First-principles data

With rev-vdW-DF2, we obtain for the reaction Ru(cod)(CO)3* → Ru(cod)(CO)2* + CO* on Ru(0001) precovered with 7.5 NH per nm² (1.59 nm² cell, cod: 1,5-cyclooctadiene) (remark: the layer has a lower arrangement that the search missed) a Ru-C bond length in the transition state (breaking bond) of 2.91 angstrom, a magnitude of the imaginary frequency at the transition state in the rigid-slab approximation of 58 cm-1, a net QTAIM charge on the adsorbate in the transition state of -1.45 e and a ΔZPE‡ (forward) of -0.01 eV.
Calculations on the reaction Ru(tmm)(CO)2* → Ru(tmm)(CO)* + CO* on Al/Ru-terminated RuAl(110) (tmm: trimethylenemethane) with rev-vdW-DF2 yield a Ru-C bond length in the transition state (breaking bond) of 2.42 angstrom, a magnitude of the imaginary frequency at the transition state in the rigid-slab approximation of 220 cm-1, a net QTAIM charge on the adsorbate in the transition state of -2.28 e and a ΔZPE‡ (forward) of -0.01 eV.